First-principles data

Mg3S2Se in Cc
functional: hybrid DFT (HSE06)
enthalpy of formation: -1.5 eV atom⁻¹

IrCo2Ni in I4/mmm
functional: OFR2
remark: doubtful: it includes the strain energy of another functional's geometry
enthalpy of formation: 0.1 eV atom⁻¹

K3SbO4 in P-43n
functional: DFT (PBEsol)
enthalpy of formation: -1.6 eV atom⁻¹

Sr2GeO4 in I4/mmm
functional: RPA@r2SCAN
remark: doubtful: it includes the strain energy of another functional's geometry
enthalpy of formation: -2.7 eV atom⁻¹

Sc<sub>5</sub>In<sub>2</sub>N<sub>7</sub> in C2/m, C2/m ordering, 48% unlike pairs
functional: r2SCAN+rVV10
remark: doubtful: it includes the strain energy of another functional's geometry
enthalpy of formation: -1.6 eV atom⁻¹

CaSnSb<sub>2</sub>O<sub>8</sub> in C2/m
functional: vdW-DF-cx
enthalpy of formation: -1.7 eV atom⁻¹

TiMo<sub>2</sub>Al<sub>2</sub> in P4/mbm
functional: DFT (r2SCAN)
enthalpy of formation: -0.3 eV atom⁻¹

Y<sub>2</sub>Ta<sub>2</sub>Rh<sub>3</sub> in R-3m
functional: DFT (r2SCAN)
enthalpy of formation: -0.5 eV atom⁻¹